First-principles data

Q: What does r2SCAN molecular dynamics give for the Sb PKA in AlSb [F-43m] (bonded to 4 Al, 144-atom cell at 0 K, kicked about 3° off [100], 52° from pointing at a bonded neighbour, on a line that passes 2.0 Å from the Al atom 4.7 Å ahead, one trajectory after a recoil of 13.1 eV)?
A: The E_pot(t = 76.56 fs) − E_pot(perfect crystal) is 7.60 eV, the E_pot(t = 114.23 fs) − E_pot(perfect crystal) is 9.36 eV, the E_pot(t = 172.66 fs) − E_pot(perfect crystal) is 10.51 eV, the E_pot(t = 255.45 fs) − E_pot(perfect crystal) is 10.00 eV, the E_pot(t = 382.06 fs) − E_pot(perfect crystal) is 10.54 eV and the E_pot(t = 576.85 fs) − E_pot(perfect crystal) is 10.00 eV.